First-principles data

Within WC, tetragonal GaLaSrO4 (I4mm) (+1% axial strain in the [110] direction) is found to have a me* of 0.72 m₀.

Within MS2, rock-salt TiN (Fm-3m) is found to have an average DOS within approximately ±0.2 eV of the Fermi level of 0.398 states/eV per atom and an average vF of 7.476 10⁵ m/s.

Within LDA, SnHfSi2O8 (Imm2) is found to have a mh* (harmonic average over directions) of 1.569 m₀.

Within PET-MAD-S 1.6 (machine-learned potential), SnGe (P63/mmc) is found to have a cell volume per atom of 25 Å^3/atom.

Within MACE-MPA-0 (machine-learned potential), Co2Cu2InGa (P-6m2) is found to have a cell volume per atom of 14 Å^3/atom.

LaIr3Si2 (P6/mmm) (-3% biaxial strain in the (0001) plane, other dimensions held) was studied in PBE, where its average nearest-neighbor distance equals 2.555 Å, its shortest center-to-vertex distance in the La coordination polyhedron equals 3.168 Å and its d_max from La to its first coordination shell equals 3.690 Å.

Within LDA, orthorhombic ZrCoH3 (Cmcm) ((001)-layered antiferromagnetic order) is found to have a computed electronic band gap of 0.0 eV.

orthorhombic TiSi (Cmmm) was studied in PBEsol, where its cell volume per atom equals 14 Å^3/atom.